Computed values

Calculations on LaNbSi (P4/nmm) with DFT-r2SCAN yield a crystal density of 6.15 g/cc and a density of states at the Fermi level of 0.55 per eV per atom.